We ran RPBE on GB diffusion of Pd in fcc Au, Σ9 (221)[1-10] symmetric tilt boundary (remark: the same calculation in r2SCAN missed its lab check) and found that its energy penalty for substitutional occupancy by Pd relative to its most stable state there is 0.00 eV, its energy of the Pd_Au–v_Au pair above the most favourable Pd configuration there is 0.23 eV and its energy of interstitial or interstitialcy Pd above the most favourable Pd configuration there is 0.69 eV.